1. RbGeTe2 (I4/mcm), using the RbSnTe2 cell parameters: DFT-r2SCAN DOS near E_F (about ±0.2 eV) 0.415 states/eV per atom